Calculated properties

hydrogen interstitial defect in amorphous In-Hf-Zn oxide of metal composition In:Hf:Zn = 3:1:2, charge +1, as a hydroxyl whose O is bonded to In at 2.08 Å, In at 2.10 Å, with the next O 1.6 Å from H / r2SCAN (remark: a learned potential made the glass; this method's wavenumbers just missed their lab check) / harmonic O–H bond-stretching wavenumber 2928 cm^-1 / O-H bond length 1.002 Å / Bader charge of H 0.61 e
hydrogen interstitial (H_i) in amorphous In-Si oxide with In:Si = 14:1, charge +1, as a hydroxyl whose O is bonded to In at 2.23 Å, In at 2.26 Å, In at 2.29 Å, with the next O 2.1 Å from H / r2SCAN (remark: a learned potential made the glass; this method's wavenumbers just missed their lab check) / harmonic O–H bond-stretching wavenumber 3563 cm^-1 / O-H bond length 0.975 Å / Bader charge of H 0.58 e
interstitial H in amorphous In-Si oxide (In:Si = 5:1), charge -1, as a hydroxyl whose O is bonded to In at 2.29 Å, In at 2.36 Å, In at 2.40 Å, with the next O 2.58 Å from H / r2SCAN (remark: a learned potential made the glass; this method's wavenumbers just missed their lab check) / harmonic O–H bond-stretching wavenumber 3700 cm^-1 / O-H bond length 0.970 Å / Bader charge of H 0.57 e
hydrogen interstitial defect in amorphous In-Sn-Zn oxide of metal composition In:Sn:Zn = 3:1:2, charge -1, as a hydroxyl whose O is bonded to Zn at 2.02 Å, In at 2.19 Å, In at 2.63 Å, with the next O 1.81 Å from H / r2SCAN (remark: a learned potential made the glass; this method's wavenumbers just missed their lab check) / harmonic O–H bond-stretching wavenumber 3529 cm^-1 / O-H bond length 0.973 Å / Bader charge of H 0.58 e
hydrogen interstitial (H_i) in amorphous In-Zn oxide with In:Zn = 1:5, charge +1, as a hydroxyl whose O is bonded to Zn at 1.95 Å, Zn at 2.07 Å, Zn at 2.17 Å, with the next O 1.63 Å from H / r2SCAN (remark: a learned potential made the glass; this method's wavenumbers just missed their lab check) / harmonic O–H bond-stretching wavenumber 2805 cm^-1 / O-H bond length 1.011 Å / Bader charge of H 0.62 e